PET-MAD-S 1.6+D3(BJ) (machine-learned potential) run on C6H4INO (P21) finished: volume = 12.9 Å³ per atom
PET-OMAD-S (machine-learned potential) run on Cd2SSe3Zn2 (P3m1) finished: volume = 24.4 Å³ per atom